| crystal | symmetry | system | method | remark | result |
|---|---|---|---|---|---|
| moissanite-6H (CSi) | - | N at the C position (site 3 of 3), 1/24 substitution | PBE | - | unit cell dimension a 3.090 Å; length of lattice vector c 15.15 Å; mean dopant–neighbour distance over the 4 closest atoms 1.927 Å; change in cell volume per atom -0.410 % |
| Ge3Si | Cm, No. 8 | neutral Ge vacancy (site 8 of 9), 36-atom cell, Si-rich growth conditions | PBEsol | doubtful: it includes the strain energy of another functional's geometry | formation enthalpy 2.72 eV |